DFT results

Compound & Symmetry & System & Theory & Result \\
\hline
Au2CuSn3 intermetallic & C2/m & (100) surface, slab thickness = 19.5 Å & r²SCAN & average nearest-neighbor distance 2.697 Å; distance between the top and bottom atomic planes of the slab 18.36 Å; minimum distance between any two atoms 2.603 Å \\
silver germanide (Ag8Ge) & I4/mmm & (100) surface, slab thickness = 8.6 Å & r²SCAN & average nearest-neighbor distance 2.800 Å; distance between the top and bottom atomic planes of the slab 7.076 Å; minimum distance between any two atoms 2.730 Å \\
TiGaAl intermetallic & I4_1/amd & (001) surface, slab thickness = 18.0 Å & r²SCAN & average nearest-neighbor distance 2.693 Å; distance between the top and bottom atomic planes of the slab 16.36 Å; minimum distance between any two atoms 2.658 Å \\
Sc3HfPd4 intermetallic & R-3m & (11-20) surface, slab thickness = 11.6 Å & r²SCAN & average nearest-neighbor distance 2.735 Å; distance between the top and bottom atomic planes of the slab 9.492 Å; minimum distance between any two atoms 2.675 Å \\
AuGa intermetallic & Pnma & (110) surface, slab thickness = 4.7 Å & r²SCAN & average nearest-neighbor distance 2.563 Å; distance between the top and bottom atomic planes of the slab 2.957 Å; minimum distance between any two atoms 2.528 Å \\
MgZrRh intermetallic & Pnma & (001) surface, slab thickness = 4.1 Å & r²SCAN & average nearest-neighbor distance 2.482 Å; distance between the top and bottom atomic planes of the slab 2.998 Å; minimum distance between any two atoms 2.321 Å \\
AsIrSb & P2_1/c & (100) surface, slab thickness = 11.6 Å & r²SCAN & average nearest-neighbor distance 2.481 Å; distance between the top and bottom atomic planes of the slab 9.760 Å; minimum distance between any two atoms 2.369 Å \\
AuIn3 intermetallic & - & (100) surface slab, approx. thickness 10 Å, Sn instead of the outermost In & GGA-PBEsol & average nearest-neighbor distance 2.798 Å; out-of-plane distance between the outermost atoms 8.559 Å; nearest-neighbour separation between a substitutional atom and the host film 2.754 Å \\